Simulation summary

gaseous AsOBr2, name: dibromooxoarsenic by CCSD(T)//ωB97X-D3(BJ) (remark: not checked against measurements) → vertical ionization energy 9.98 eV, adiabatic ionization energy (the cation is rearranged) 8.99 eV, vertical electron affinity 3.65 eV, adiabatic electron affinity 4.26 eV, anion vertical detachment energy 4.57 eV
gaseous CHF2CHF2, name: 1,1,2,2-tetrafluoroethane by r2SCAN-D4//ωB97X-D3(BJ) (remark: this method's mean absolute error is over its lab check's limit) → vertical ionization energy 12.02 eV
gaseous SnCl3(OPh), name: trichloro(phenoxo)tin by B2GP-PLYP-D3(BJ)//ωB97X-D3(BJ) (remark: not checked against measurements) → vertical ionization energy 8.89 eV, adiabatic ionization energy 8.26 eV, vertical electron affinity 1.19 eV, adiabatic electron affinity 2.45 eV, anion vertical detachment energy 3.67 eV
gaseous Si(SH)3, name: tris(sulfanyl)silicon by r2SCAN-D4//ωB97X-D3(BJ) (remark: not checked against measurements) → vertical ionization energy 7.72 eV, adiabatic ionization energy 6.77 eV, vertical electron affinity 1.22 eV, adiabatic electron affinity 2.07 eV, anion vertical detachment energy 2.90 eV
gaseous CoH(CO)4, name: tetracarbonylhydridocobalt by B2GP-PLYP-D3(BJ)//ωB97X-D3(BJ) (remark: not checked against measurements; the double hybrid and the other functionals disagree) → vertical ionization energy 10.10 eV, adiabatic ionization energy 9.70 eV
gaseous CF3Cl, name: chlorotrifluoromethane by ωB97M-V//ωB97X-D3(BJ) → vertical ionization energy 12.97 eV, adiabatic ionization energy 12.26 eV
gaseous MoMeCl, name: chloro(methyl)molybdenum by PBE0-D3(BJ)//ωB97X-D3(BJ) (remark: not checked against measurements) → vertical ionization energy 8.17 eV, adiabatic ionization energy 8.02 eV, vertical electron affinity 0.66 eV, adiabatic electron affinity 1.48 eV, anion vertical detachment energy 2.42 eV
gaseous MoCl6, name: molybdenum hexachloride by r2SCAN-D4//ωB97X-D3(BJ) (remark: not checked against measurements) → vertical ionization energy 10.49 eV, adiabatic ionization energy (the cation is rearranged) 9.54 eV, vertical electron affinity 4.10 eV, adiabatic electron affinity 4.42 eV, anion vertical detachment energy 4.36 eV
gaseous MgEtCl, name: chloro(ethyl)magnesium by B2GP-PLYP-D3(BJ)//ωB97X-D3(BJ) (remark: not checked against measurements) → vertical ionization energy 9.20 eV, adiabatic ionization energy 8.48 eV, adiabatic electron affinity 0.51 eV, anion vertical detachment energy 1.07 eV
gaseous CHF=CF, name: 1,2-difluorovinyl radical by PBE0-D3(BJ)//ωB97X-D3(BJ) (remark: not checked against measurements) → vertical ionization energy 10.42 eV, vertical electron affinity 1.12 eV, anion vertical detachment energy 2.51 eV
gaseous AlCl2(OH2), name: aquadichloroaluminium by B2GP-PLYP-D3(BJ)//ωB97X-D3(BJ) (remark: not checked against measurements) → vertical ionization energy 7.77 eV, adiabatic ionization energy 6.25 eV, vertical electron affinity 0.94 eV, adiabatic electron affinity (the anion is in loosely held pieces) 1.89 eV, anion vertical detachment energy (the anion is in loosely held pieces) 3.22 eV
gaseous WClBr2, name: dibromochlorotungsten by B2GP-PLYP-D3(BJ)//ωB97X-D3(BJ) (remark: not checked against measurements) → vertical ionization energy 8.09 eV, vertical electron affinity 1.46 eV, adiabatic electron affinity 1.90 eV, anion vertical detachment energy 2.53 eV
gaseous BMe2(OSiMe3), name: dimethyl(trimethylsiloxy)borane by ωB97M-V//ωB97X-D3(BJ) (remark: not checked against measurements) → vertical ionization energy 9.79 eV, adiabatic ionization energy 9.04 eV
gaseous C2F, name: fluoroethynyl radical by r2SCAN-D4//ωB97X-D3(BJ) (remark: not checked against measurements) → vertical ionization energy 11.20 eV, vertical electron affinity 2.85 eV, anion vertical detachment energy 3.29 eV
gaseous ZrCl3(NCO), name: trichloro(isocyanato)zirconium by B2GP-PLYP-D3(BJ)//ωB97X-D3(BJ) (remark: not checked against measurements) → vertical ionization energy 11.57 eV, adiabatic ionization energy 11.07 eV, vertical electron affinity 0.95 eV, adiabatic electron affinity 1.56 eV, anion vertical detachment energy 2.24 eV
gaseous As(SiH3), name: (silyl)arsenic by CCSD(T)//ωB97X-D3(BJ) (remark: not checked against measurements) → vertical ionization energy 9.17 eV, adiabatic ionization energy (the cation is rearranged) 8.37 eV, vertical electron affinity 1.44 eV, adiabatic electron affinity 1.56 eV, anion vertical detachment energy 1.68 eV